Simulation summary

Formula & Case & Theory & Remark & Result \\
\hline
aqueous-phase scission of the hafnium–oxygen bond in Hf(OH)F2-OHf(OH)3 (a molecular model for HfO2) by the HF2⁻ ion & 3 further explicit waters, etchant at 1 mol/L, a path on which the metal first binds the new group & ωB97M-V/SMD//B3LYP-D4 & this method missed its lab check; includes the metal's uptake of water; the metal may hold too few waters; forms with a further bridge, which can be much lower, were left out & Eel(reactant complex) − Eel(separated reactants) -182.6 kJ mol⁻¹; ΔE_elec of TS1 (Hf–F formation, H transfer) vs. separated reactants -164.8 kJ mol⁻¹; first-intermediate electronic energy (after the metal binds a new group other than water, before bond cleavage) referenced to the reactants at infinite separation -245.8 kJ mol⁻¹; ΔE_TS2 vs. isolated reactants, Hf-F formation + H transfer -210.6 kJ mol⁻¹; electronic energy of the second intermediate (bond intact, new non-water ligand on the metal) relative to separated reactants -281.7 kJ mol⁻¹; electronic energy ΔE of the third TS (rupture of the Hf–O bond) measured from the isolated reactants -228.5 kJ mol⁻¹ \\
aqueous cleavage of the Ge-N bond of Ge(OH)3-NHGeH3 (a cluster model of germanium oxynitride) by water & 3 further explicit waters, in pure water, associative path & ωB97M-V/SMD//B3LYP-D4 & this method missed its lab check & Eel(reactant complex) − Eel(separated reactants) -46.2 kJ mol⁻¹; electronic energy of the first saddle point (Ge–O bond making with 2 H transfers) relative to the separated-reactant asymptote -1.9 kJ mol⁻¹; electronic energy of INT (adduct) relative to infinitely separated reactants -71.1 kJ mol⁻¹; ΔE_elec of the Ge–N bond-breaking transition state TS2 vs. separated reactants -41.3 kJ mol⁻¹; electronic energy of the post-reactive complex measured from the reactants at infinite separation -53.8 kJ mol⁻¹ \\
W-O bond-breaking step in wet etching of WO3 (modeled by the WO2(OH)-OWO2OH cluster) by liquid water & 2 further explicit waters, in pure water, hydrolysis & ωB97M-V/SMD//B3LYP-D4 & this method missed its lab check; includes the metal's uptake of water; the metal may hold too few waters; forms with a further bridge, which can be much lower, were left out & Eel(reactant complex) − Eel(separated reactants) -96.7 kJ mol⁻¹; ΔE‡ for W–O cleavage relative to separated reactants -74.0 kJ mol⁻¹; electronic energy of the post-reactive complex measured from the reactants at infinite separation -70.5 kJ mol⁻¹ \\
aqueous oxidation of the Ge-Ge bond of Ge(OGeH3)3-GeH3 (a cluster model of germanium under its native oxide) by peracetic acid & 3 further explicit waters, etchant at 1 mol/L, multistep oxidation & ωB97M-V/SMD//B3LYP-D4 & this method missed its lab check & Eel(reactant complex) − Eel(separated reactants) -52.8 kJ mol⁻¹; electronic energy of INT (adduct) relative to infinitely separated reactants -35.3 kJ mol⁻¹; electronic energy of the second transition state relative to the separated reactants (Ge-O forms, Ge-Ge breaks, O-O breaks and 2 H transfers) 43.0 kJ/mol; electronic energy of the post-reactive complex measured from the reactants at infinite separation -424.9 kJ mol⁻¹ \\
Si–N bond-breaking reaction between H2PO4⁻ and a cluster mimicking silicon nitride (Si(NH2)2(OH)-N(SiH3)2) under aqueous conditions & 3 further explicit waters, etchant at 1 mol/L, associative path & ωB97M-V/SMD//B3LYP-D4 & this method missed its lab check & Eel(reactant complex) − Eel(separated reactants) -54.2 kJ mol⁻¹; electronic energy of the first transition state (Si-O bond formation) relative to the separated reactants -36.0 kJ mol⁻¹; electronic energy change from the separated reactants to the first intermediate (adduct) -41.9 kJ mol⁻¹; relative electronic energy of TS2 (H transfer, separated reactants as zero) -33.8 kJ mol⁻¹; E_elec rel. to isolated reactants (2nd intermediate, adduct) -94.8 kJ mol⁻¹; electronic energy of TS3 (H transfer) relative to the separated reactants -49.4 kJ mol⁻¹ \\
aqueous cleavage of the Si-C bond of Si(OH)2F-CH2SiH3 (a cluster model of SiC or SiCO) by water (helped by NH3) & 3 further explicit waters, etchant at 1 mol/L, associative path & ωB97M-V/SMD//B3LYP-D4 & this method missed its lab check & Eel(reactant complex) − Eel(separated reactants) -54.2 kJ mol⁻¹; ΔE_elec of TS1 (Si–O formation, H transfer) vs. separated reactants -15.1 kJ mol⁻¹; electronic energy of INT (adduct) relative to infinitely separated reactants -51.2 kJ mol⁻¹; electronic energy ΔEel of the second TS (H transfer with rupture of the Si–C bond) referenced to the infinitely separated reactants 62.6 kJ mol⁻¹; electronic energy of the post-reactive complex measured from the reactants at infinite separation -125.9 kJ mol⁻¹ \\
HF2⁻-mediated Ti–O bond cleavage in the Ti(OSiH3)2(OH)-OSiH3 cluster model of titanium silicate in aqueous solution & 3 further explicit waters, etchant at 1 mol/L, a path on which the metal first binds the new group & ωB97M-V/SMD//B3LYP-D4 & this method missed its lab check; includes the metal's uptake of water; the metal may hold too few waters; forms with a further bridge, which can be much lower, were left out & Eel(reactant complex) − Eel(separated reactants) -82.4 kJ mol⁻¹; ΔE_elec of TS1 (Ti–F formation, H transfer) vs. separated reactants -62.4 kJ mol⁻¹; first-intermediate electronic energy (after the metal binds a new group other than water, before bond cleavage) referenced to the reactants at infinite separation -116.6 kJ mol⁻¹; electronic energy change from the separated reactants to the second transition state, in which a new Ti–F bond is formed -80.8 kJ mol⁻¹; electronic energy of the second intermediate (bond intact, new non-water ligand on the metal) relative to separated reactants -139.1 kJ mol⁻¹; electronic energy of TS3 (H transfer) relative to the separated reactants -91.4 kJ mol⁻¹ \\
oxidative attack of H2O2 on the Si–Si bond of Si(SiH3)(OH)2–SiH3 (a cluster representing silicon) in water & 1 further explicit water, etchant at 1 mol/L, multistep oxidation & ωB97M-V/SMD//B3LYP-D4 & this method missed its lab check & Eel(reactant complex) − Eel(separated reactants) -33.9 kJ mol⁻¹; electronic energy of the first saddle point (Si–O bond making with 2 H transfers) relative to the separated-reactant asymptote 46.7 kJ mol⁻¹; electronic energy of INT (adduct) relative to infinitely separated reactants 18.3 kJ mol⁻¹; ΔE(TS2) relative to separated reactants, Si-O formation with Si-Si and O-O cleavage and H transfer 35.2 kJ mol⁻¹; electronic energy of the post-reactive complex measured from the reactants at infinite separation -591.2 kJ mol⁻¹ \\
aqueous cleavage of the Si-Sb bond of SiF3-SbH2 (a cluster model of antimony-doped silicon) by HF & 3 further explicit waters, etchant at 1 mol/L, associative path & ωB97M-V/SMD//B3LYP-D4 & this method missed its lab check & Eel(reactant complex) − Eel(separated reactants) -19.1 kJ mol⁻¹; ΔE_elec of TS1 (Si–F formation, H transfer) vs. separated reactants -12.0 kJ mol⁻¹; electronic energy change from the separated reactants to the first intermediate (adduct) -47.7 kJ mol⁻¹; electronic energy change from the separated reactants to the second transition state, in which a new Si–O bond is formed -10.9 kJ mol⁻¹; E_elec rel. to isolated reactants (2nd intermediate, adduct) -25.9 kJ mol⁻¹; electronic energy of the third TS with respect to the isolated reactants, Si-Sb bond cleavage coupled with transfer of 2 H 12.5 kJ mol⁻¹ \\
the aqueous cleavage of the Si-O bond of SiF3-OTi(OH)3 (a cluster model of a silicate of Ti) by water & 3 further explicit waters, in pure water, associative path & ωB97M-V/SMD//B3LYP-D4 & this method missed its lab check; includes the metal's uptake of water; the metal may hold too few waters; forms with a further bridge, which can be much lower, were left out & Eel(reactant complex) − Eel(separated reactants) -63.0 kJ mol⁻¹; ΔE_elec of TS1 (Si–O formation, H transfer) vs. separated reactants -40.3 kJ mol⁻¹; electronic energy change from the separated reactants to the first intermediate (adduct) -89.8 kJ mol⁻¹; relative electronic energy of TS2 (H transfer, separated reactants as zero) -25.0 kJ mol⁻¹; E_elec rel. to isolated reactants (2nd intermediate, adduct) -58.5 kJ mol⁻¹; electronic energy of the post-reactive complex measured from the reactants at infinite separation -78.9 kJ mol⁻¹ \\
the aqueous oxidation of the Si-Sb bond of SiH2(OH)-SbH2 (a cluster model of antimony-doped silicon) by peracetic acid with HF & 3 further explicit waters, etchant at 1 mol/L, its parts already together, one-step oxidation & ωB97M-V/SMD//B3LYP-D4 & this method missed its lab check & Eel(reactant complex) − Eel(separated reactants) -35.5 kJ mol⁻¹; electronic energy of the transition state relative to the separated reactants (Si-O forms, Sb-O forms, Si-Sb breaks, O-O breaks and 5 H transfers) 22.4 kJ/mol; electronic energy of the post-reactive complex measured from the reactants at infinite separation -491.7 kJ mol⁻¹ \\
the aqueous cleavage of the Ge-Si bond of Ge(SiH3)(OH)2-SiH3 (a cluster model of SiGe) by OH⁻ & 1 further explicit water, etchant at 1 mol/L, associative path & ωB97M-V/SMD//B3LYP-D4 & this method missed its lab check; with so few waters the separated reactants lie too high, so the etchant seems too reactive & Eel(reactant complex) − Eel(separated reactants) -55.9 kJ mol⁻¹; ΔE_elec of TS1 (Ge–O formation, H transfer) vs. separated reactants -37.0 kJ mol⁻¹; electronic energy change from the separated reactants to the first intermediate (adduct) -54.2 kJ mol⁻¹; ΔE_elec of the Ge–Si bond-breaking transition state TS2 vs. separated reactants -1.9 kJ mol⁻¹; electronic energy of IM2 (bond cleaved, new group attached to the centre) with respect to the isolated reactants -13.6 kJ mol⁻¹; electronic energy of TS3 (H transfer) relative to the separated reactants 16.4 kJ mol⁻¹ \\
aqueous-phase scission of the silicon–oxygen bond in Si(GeH3)3-OH (a molecular model for SiGe) by H3PO4 & 3 further explicit waters, etchant at 1 mol/L, direct path with no adduct & ωB97M-V/SMD//B3LYP-D4 & this method missed its lab check & Eel(reactant complex) − Eel(separated reactants) -41.1 kJ mol⁻¹; electronic energy of the transition state relative to the separated reactants (Si-O forms, Si-O breaks and H transfer) 5.8 kJ/mol; electronic energy of the post-reactive complex measured from the reactants at infinite separation -55.4 kJ mol⁻¹ \\
cleavage of Zr-O in Zr(OH)3-OZr(OH)3 by HOOC-COOH in water, Zr(OH)3-OZr(OH)3 being a cluster model of ZrO2 & 3 further explicit waters, etchant at 1 mol/L, a path on which the metal first binds the new group & ωB97M-V/SMD//B3LYP-D4 & this method missed its lab check; includes the metal's uptake of water; the metal may hold too few waters; forms with a further bridge, which can be much lower, were left out & Eel(reactant complex) − Eel(separated reactants) -169.8 kJ mol⁻¹; electronic energy of the first transition state (Zr-O bond formation) relative to the separated reactants -170.2 kJ mol⁻¹; first-intermediate electronic energy (after the metal binds a new group other than water, before bond cleavage) referenced to the reactants at infinite separation -202.1 kJ mol⁻¹; electronic energy change from the separated reactants to the second transition state, in which a new Zr–O bond is formed -195.8 kJ mol⁻¹; electronic energy of the second intermediate (bond intact, new non-water ligand on the metal) relative to separated reactants -241.3 kJ mol⁻¹; electronic energy ΔE of the third TS (rupture of the Zr–O bond) measured from the isolated reactants -192.3 kJ mol⁻¹ \\